Simulation summary

Formula & Method & Result \\
\hline
tetragonal Sr2ZnN2(001)/tetragonal SnO(001) interface & r2SCAN+rVV10 with HSE06 band edges & valence band offset of Sr2ZnN2 with respect to SnO 0.0234 eV; conduction band offset of Sr2ZnN2 with respect to SnO 1.40 eV \\
Pbca PdSe2(001) on I-42d MgGeP2(001) & r2SCAN+rVV10 with HSE06 band edges & valence band offset of PdSe2 with respect to MgGeP2 0.823 eV \\
cubic GaSb(110)/orthorhombic GeSe(001) interface & r2SCAN+rVV10 with HSE06 band edges & valence band offset of GaSb with respect to GeSe 0.161 eV; conduction band offset of GaSb with respect to GeSe -0.556 eV \\
Pa-3 SrN2O6(110) on P63mc CdSe(11-20) & r2SCAN+rVV10 with HSE06 band edges & valence band offset of SrN2O6 with respect to CdSe -3.41 eV; conduction band offset of SrN2O6 with respect to CdSe 0.914 eV \\
Pnma Tl2BeF4(100) on P63/mmc MoSe2(0001) & r2SCAN+rVV10 with HSE06 band edges & valence band offset of Tl2BeF4 with respect to MoSe2 -1.65 eV; conduction band offset of Tl2BeF4 with respect to MoSe2 2.02 eV \\
hexagonal LaSeF(10-10)/tetragonal CaHCl(001) interface & r2SCAN+rVV10 with HSE06 band edges & valence band offset of LaSeF with respect to CaHCl 0.890 eV; conduction band offset of LaSeF with respect to CaHCl -1.58 eV \\
hexagonal AlN(11-20)/monoclinic Lu2WO6(101) interface, lattice match 2 & r2SCAN+rVV10 with HSE06 band edges & valence band offset of AlN with respect to Lu2WO6 1.11 eV; conduction band offset of AlN with respect to Lu2WO6 2.02 eV \\
cubic antiperovskite K3OI(100)/cubic BP(100) interface & r2SCAN+rVV10 with HSE06 band edges & valence band offset of K3OI with respect to BP 0.353 eV; conduction band offset of K3OI with respect to BP 0.758 eV \\
P63mc InN(10-10) on Cccm SrGa2Te4(010) & r2SCAN+rVV10 with HSE06 band edges & valence band offset of InN with respect to SrGa2Te4 -0.571 eV; conduction band offset of InN with respect to SrGa2Te4 -0.733 eV \\
Pnma SnS(100) on Fd-3m Ge(111) & r2SCAN+rVV10 with HSE06 band edges & valence band offset of SnS with respect to Ge -1.07 eV; conduction band offset of SnS with respect to Ge -0.513 eV \\
tetragonal Ba2ZrO4(001)/cubic GaAs(100) interface, lattice match 2 & r2SCAN+rVV10 with HSE06 band edges & valence band offset of Ba2ZrO4 with respect to GaAs -2.92 eV; conduction band offset of Ba2ZrO4 with respect to GaAs 0.385 eV \\
cubic RbI(100)/cubic NaBr(100) interface & r2SCAN+rVV10 with HSE06 band edges & valence band offset of RbI with respect to NaBr 0.650 eV; conduction band offset of RbI with respect to NaBr -0.0819 eV \\
hexagonal LiO(10-12)/cubic HfPdSn(110) interface & r2SCAN+rVV10 with HSE06 band edges & valence band offset of LiO with respect to HfPdSn -1.63 eV; conduction band offset of LiO with respect to HfPdSn 2.15 eV \\
P-6m2 GaSe(0001) on P63/mmc Al5C3N(0001) & r2SCAN+rVV10 with HSE06 band edges & valence band offset of GaSe with respect to Al5C3N -0.633 eV; conduction band offset of GaSe with respect to Al5C3N -1.15 eV \\
monoclinic LaTaO4(100)/orthorhombic Sb2Se3(100) interface & r2SCAN+rVV10 with HSE06 band edges & valence band offset of LaTaO4 with respect to Sb2Se3 -2.78 eV; conduction band offset of LaTaO4 with respect to Sb2Se3 0.880 eV \\
cubic SnTe(110)/cubic GaAs(110) interface & r2SCAN+rVV10 with HSE06 band edges & valence band offset of SnTe with respect to GaAs 0.362 eV; conduction band offset of SnTe with respect to GaAs -0.690 eV \\
B3 AlSb(110)/t-HfO2(100) interface & r2SCAN+rVV10 with HSE06 band edges & valence band offset of AlSb with respect to HfO2 4.56 eV; conduction band offset of AlSb with respect to HfO2 -0.188 eV \\
trigonal CaZn2As2(0001)/orthorhombic KCuO2(010) interface, lattice match 3 & r2SCAN+rVV10 with HSE06 band edges & valence band offset of CaZn2As2 with respect to KCuO2 0.434 eV; conduction band offset of CaZn2As2 with respect to KCuO2 -1.29 eV \\
cubic MgTe2(110)/tetragonal CuInS2(110) interface & r2SCAN+rVV10 with HSE06 band edges & valence band offset of MgTe2 with respect to CuInS2 0.279 eV; conduction band offset of MgTe2 with respect to CuInS2 0.833 eV \\
I4/mmm Ca4Sb2O(001) on P4/ncc Sr3SiO5(101) & r2SCAN+rVV10 with HSE06 band edges & valence band offset of Ca4Sb2O with respect to Sr3SiO5 3.03 eV; conduction band offset of Ca4Sb2O with respect to Sr3SiO5 -1.22 eV \\
R-3m Bi2Te2Se(0001) on P4/nmm NaMgAs(001) & r2SCAN+rVV10 with HSE06 band edges & valence band offset of Bi2Te2Se with respect to NaMgAs -1.03 eV; conduction band offset of Bi2Te2Se with respect to NaMgAs -2.49 eV \\
tetragonal CuBSe2(101)/cubic SrO(100) interface, lattice match 2 & r2SCAN+rVV10 with HSE06 band edges & valence band offset of CuBSe2 with respect to SrO 1.25 eV; conduction band offset of CuBSe2 with respect to SrO -1.18 eV \\
cubic GaP(110)/cubic La2O3(110) interface & r2SCAN+rVV10 with HSE06 band edges & valence band offset of GaP with respect to La2O3 2.32 eV; conduction band offset of GaP with respect to La2O3 -0.375 eV \\
P-3m1 Ba3MgNb2O9(01-11) on Fm-3m NaCl(100) & r2SCAN+rVV10 with HSE06 band edges & valence band offset of Ba3MgNb2O9 with respect to NaCl -0.181 eV; conduction band offset of Ba3MgNb2O9 with respect to NaCl -2.61 eV \\